First-principles data

With DFT-r2SCAN, we obtain for orthorhombic Mg2PCl (space group Pmc2_1, no. 26) a total magnetic moment per atom of 0.00 μB per atom.